Computed values

| formula | system | theory | remark | result |
|---|---|---|---|---|
| Zn_Hf in a-Hf41Si11N48 | avg. over sites | PBEsol on r2SCAN geometries | not checked against measurements; a learned potential made the glass | E_sub (vs. bulk Zn and bulk Hf) 3.11 eV |
| α-cristobalite SiO2(101) with 4.9 single silanols per nm² | reaction O-GaEt(OH)* + H2O → O-Ga(OH)2* + C2H6 (co-reactant's ligand exchange; following O-H* + GaEt3 → O-GaEt2* + C2H6 and then O-GaEt2* + H2O → O-GaEt(OH)* + C2H6; the grafted Ga is bonded to one O and one OH of the surface), 1.63 nm² cell | r2SCAN+rVV10 | - | ZPE correction to the activation energy relative to the adsorbed state -0.18 eV; change in zero-point energy from the separated reactants to the transition state -0.04 eV; vibrational zero-point energy of the separated products relative to the separated reactants 0.06 eV |